DFT results

According to RPBE//r2SCAN+rVV10, the etch step (*O)2SiF2 + MeOH(g) → (*O)SiF2(OCH3) + *OH (MeOH breaking the Si-O back bond; once the site has reacted with 1 HF) on OH-terminated amorphous SiO2 (4.1 OH nm⁻²) (at the Si that starts bonded to F at 1.57, F at 1.58, O at 1.59 and O at 1.61 Å, whose 1.61 Å bond breaks, 1.45 nm² cell) (remark: not checked against measurements; one patch of a glass that a learned potential made; one site of one small amorphous model; the surface is metastable, as it has a lower form) has an E_ads of the reactant (negative if bound) of -0.38 eV and a reaction energy from separated reactants to product of -0.04 eV.
According to HSE06-D3(BJ)//r2SCAN+rVV10, the etch step (*Si)3Si(OH) + H2O(g) → (*Si)2Si(OH)2 + *SiH (H2O breaking the Si-Si back bond) on Si(111) with a single hydrogen atom chemisorbed on each first-layer silicon atom (1.15 nm² cell) (remark: not checked against measurements) has an E_ads of the reactant (negative if bound) of -0.44 eV and a reaction energy from separated reactants to product of -0.03 eV.
According to rev-vdW-DF2//r2SCAN+rVV10, the reaction Si2H6(g) → SiH3* + SiH3* (dissociative adsorption) at the two atoms of one dimer (bare Si and bare Si) on H-precovered Si(001)-(2×1), reaction site excepted, with one Ge atom in the subsurface directly under the site (2.36 nm² cell) (remark: not checked against measurements) has a reactant adsorption energy (negative if bound) of -0.42 eV and a reaction energy relative to the separated reactants of -2.48 eV.